Calculated properties

With PBE0, we obtain for Al6Sb2PAs3 in Cm (remark: doubtful: it includes the strain energy of another functional's geometry) a ΔE_mix vs. R3m Al₂PAs and R3m Al₂SbAs of 0.582 meV/atom.